Calculated properties

Crystal, Symmetry, Theory, Result
K2EuSi4O10F, P21/m, r2SCAN, net moment 0.33 μB per atom
BiBrCaO₂, "P2₁/m, No. 11", r2SCAN, field gradient Vzz (Ca) 2.74 ×10²¹ V/m²; field gradient's asymmetry (Ca) 0.94; quadrupole coupling size (Ca) 2.71 MHz; highest NQR line (Ca) 0.525 MHz; field gradient Vzz (Bi) -53.1 ×10²¹ V/m²; field gradient's asymmetry (Bi) 0.41
Gd₂O₆W, "P2/c, No. 13", r2SCAN, nearest neighbours (W–O) 1.84 Å; nearest neighbours (Gd–O) 2.27 Å
Pd4Au5, Immm, r2SCAN, interband ε2 (0.5 eV) 39; interband ε2 (0.75 eV) 35; interband ε2 (1 eV) 31; interband ε2 (1.25 eV) 26; interband ε2 (1.5 eV) 22; interband ε2 (2 eV) 16